Computed values

Al1 Hf1 Ir1 Os1 in F-43m / RPA@r2SCAN / formation energy: -0.9 eV/atom
Co1 Ti2 in I4/mmm / LDA / formation energy: -0.3 eV/atom
Ag2 Si1 Te4 Zn1 in I-4 / MS0 / formation energy: -0.2 eV/atom
ordered Sn2Se1.5S1.5 in P2/m / optPBE-vdW / formation energy: -0.4 eV/atom
F6 Ni1 Tl1 in R-3 / AM05 (remark: doubtful: it includes the strain energy of another functional's geometry) / formation energy: -1.6 eV/atom
MoZnAl2 in I4/mmm / PBEsol / formation energy: -0.3 eV/atom
Au3 Bi2 H3 La3 Sb1 in R3 / HSE06 / formation energy: -0.8 eV/atom
Cd2 Pb1 Se3 in Imm2 / PET-OMAD-S (machine-learned potential) / formation energy: -0.5 eV/atom
C1 Ge3 Si3 Zr1 in R3m / r2SCAN / formation energy: 0.0 eV/atom
Ba2P2O7 in C2/m / BEEF-vdW / formation energy: -2.8 eV/atom
As1 Bi1 Cs2 Sr2 in P4mm / PBEsol / formation energy: -0.8 eV/atom
ordered Cs3Au2Br0.5Cl0.5 in I4/mmm / PBEsol+D3(BJ) / formation energy: -0.8 eV/atom
LaCdZnAl2 in I-4m2 / PET-MAD-S 1.6 (machine-learned potential) / formation energy: -0.4 eV/atom
B1 Si2 Zr6 in P-62m / r2SCAN+rVV10 / formation energy: -0.7 eV/atom
Na2 Si1 Te4 Zn1 in I-4 / SCAN+rVV10 / formation energy: -0.5 eV/atom
Ga4NP2Sb in P-4m2 / PBEsol / formation energy: -0.1 eV/atom
B8 Ta3 Zn1 in P6/mmm / r2SCAN / formation energy: -0.4 eV/atom
ScAg5 in P4/mmm / PET-OMat-S (machine-learned potential) / formation energy: -0.1 eV/atom
Bi2 Sc3 Se1 in Immm / r2SCAN+SOC / formation energy: -1.1 eV/atom
O2 Pb3 Y6 in I4/mmm / HSE06 / formation energy: -1.6 eV/atom
Zn4S3Se in Pmm2 / mBEEF (remark: doubtful: it includes the strain energy of another functional's geometry) / formation energy: -0.8 eV/atom
ordered Cd0.25Hg0.5Zn0.25S in Amm2 / HSE06 / formation energy: -0.5 eV/atom
YInS2 in R-3m / r2SCAN / formation energy: -1.7 eV/atom
Ag2 O4 Pb1 Zn1 in I-4 / HSE06 / formation energy: -0.6 eV/atom
Sb4TeSe5 in Cm / PET-MAD-S 1.6+D3(BJ) (machine-learned potential) / formation energy: -0.3 eV/atom
Bi3 Sc4 Te1 in Cmmm / optB86b-vdW / formation energy: -0.8 eV/atom
WC-type zirconium monotelluride / RPA@r2SCAN / formation energy: -1.1 eV/atom
Fe2 Os1 P8 Ru1 in C2/m / r2SCAN / formation energy: -0.5 eV/atom
Ag2 Cu2 In1 Sn1 in I4mm / PBEsol / formation energy: 0.0 eV/atom
Al5 As5 Ga1 N1 in P3m1 / PBEsol / formation energy: -0.4 eV/atom
Al5 Nb1 Ti2 in Pmm2 / r2SCAN / formation energy: -0.4 eV/atom
Al1 In3 N1 P3 in Cm / PBEsol / formation energy: -0.2 eV/atom